First-principles data

Compound & Case & Method & Remark & Electronic energy of reaction [eV] & Reaction free energy at 200 °C with each gas at 1 bar [eV] & Reaction free energy at 300 °C with each gas at 1 bar [eV] & Reaction free energy at 400 °C with each gas at 1 bar [eV] \\
\hline
reaction Ru(PhEt)(chd)(g) + 5 CH3CH2OH(g) → Ru(s) + 5 CH3CHO(g) + 7 C2H4(g) & PhEt: ethylbenzene, chd: 1,3-cyclohexadiene & RPBE//rev-vdW-DF2 & this method missed its lab check, putting depositions too far uphill & 3.98 & -1.95 & -3.01 & -4.06 \\
reaction Co(iPr-dad)2(g) + 2 SiH2Cl2(g) → CoSi2(s) + 2 CH3CH(CH3)NCCHNC(CH3)CH3(g) + 2 H2(g) + 4 HCl(g) & iPr-dad: 1,4-diisopropyl-1,4-diazabutadiene & r²SCAN+rVV10//rev-vdW-DF2 & this method missed its lab check, putting depositions too far uphill & 6.02 & 1.90 & 1.16 & 0.42 \\
reaction NbF5(g) + Si2Cl6(g) + 11/2 H2(g) → NbSi2(s) + 6 HCl(g) + 5 HF(g) & - & r²SCAN+rVV10//rev-vdW-DF2 & this method missed its lab check, putting depositions too far uphill & 7.86 & 5.68 & 5.17 & 4.67 \\
the reaction MoO2(acac)2(g) + 2 Si2H6(g) → Mo(s) + 2 CH3CCC(CH3)O(g) + 4 SiO(g) + 7 H2(g) & acac: acetylacetonate & RPBE//rev-vdW-DF2 & this method missed its lab check, putting depositions too far uphill & 8.69 & 1.15 & -0.26 & -1.66 \\
the reaction Ir(CH2CHCHCH2)Cp(g) + 47/4 O2(g) → Ir(s) + 9 CO2(g) + 11/2 H2O(g) & - & optB88-vdW//rev-vdW-DF2 & this method missed its lab check, putting depositions too far uphill & -50.60 & -51.18 & -51.38 & -51.58 \\
reaction Mo(N(CH3)2)4(g) + 2/3 Si3H8(g) → MoSi2(s) + 4 CH3NCH2(g) + 14/3 H2(g) & - & rev-vdW-DF2 & this method missed its lab check, putting depositions too far uphill & 1.31 & -3.80 & -4.69 & -5.60 \\
reaction 9/2 Mo(s) + CH3CH2OH(g) → 2 Mo2C(s) + 1/2 MoO2(s) + 3 H2(g) & - & optB88-vdW//rev-vdW-DF2 & not checked against measurements & -1.52 & -3.05 & -3.23 & -3.42 \\
reaction Ti(N(CH3)2)2Cl2(g) + Si3H8(g) → TiSi2(s) + 2 CH3NCH2(g) + SiCl2(g) + 5 H2(g) & - & rev-vdW-DF2 & this method missed its lab check, putting depositions too far uphill & 3.74 & -0.20 & -0.90 & -1.61 \\
reaction Rh(EtCp)(chd)(g) + 9/4 (CH3)3CNH2(g) → Rh(s) + 79/8 C2H4(g) + 9/4 HCN(g) & chd: 1,3-cyclohexadiene & rev-vdW-DF2 & this method missed its lab check, putting depositions too far uphill & 10.91 & 2.86 & 1.38 & -0.08 \\
reaction Ni(CH2CHCH2)Cp(g) + 1/3 Si3H8(g) → NiSi(s) + 8/5 CpH(g) + 23/15 H2(g) & - & optB88-vdW//rev-vdW-DF2 & this method missed its lab check, putting depositions too far uphill & -1.34 & -2.40 & -2.60 & -2.79 \\
reaction ScCp2Cl(g) + 2 [AlI3]2(g) + 7 H2(g) → Al3Sc(s) + AlCl(g) + 2 CpH(g) + 12 HI(g) & - & r²SCAN+rVV10//rev-vdW-DF2 & this method missed its lab check, putting depositions too far uphill & 17.10 & 12.99 & 12.21 & 11.45 \\
reaction 2 Al3Ti(s) + Al(CH3)2Cl(g) → 1/3 AlCl3(s) + 2 TiC(s) + 20/3 Al(s) + 3 H2(g) & - & r²SCAN+rVV10//rev-vdW-DF2 & this method missed its lab check, putting depositions too far uphill & 0.02 & -1.27 & -1.43 & -1.59 \\
the reaction 1.321 MoSi2(s) + MoCl5(g) → 0.4643 Mo5Si3(s) + 5/4 SiCl4(g) & - & r²SCAN+rVV10//rev-vdW-DF2 & this method missed its lab check, putting depositions too far uphill & -2.73 & -2.80 & -2.82 & -2.83 \\
reaction Al(CH3CH(CH2)CH3)3(g) + Co(acac)2(g) → CoAl(s) + 3 CH3C(CH2)CH3(g) + 2 CH3CCH(g) + 4 CO(g) + 9/2 H2(g) & acac: acetylacetonate & r²SCAN+rVV10//rev-vdW-DF2 & this method missed its lab check, putting depositions too far uphill & 11.79 & 2.08 & 0.38 & -1.33 \\
reaction Cu(dmap)2(g) + 4 [AlH(CH3)2]2(g) → CuAl2(s) + 2 Al(dmap)(CH3)2(g) + 4 Al(CH3)3(g) + 4 H2(g) & dmap: 1-dimethylamino-2-propoxide & rev-vdW-DF2 & this method missed its lab check, putting depositions too far uphill & -2.70 & -6.12 & -6.78 & -7.44 \\
reaction 4/3 IrAl(s) + IrCp(CO)2(g) → 2/3 Al2O3(s) + 7/3 Ir(s) + 23/4 C(s) + 5/4 CH4(g) & - & rev-vdW-DF2 & this method missed its lab check, putting depositions too far uphill & -8.05 & -7.51 & -7.39 & -7.27 \\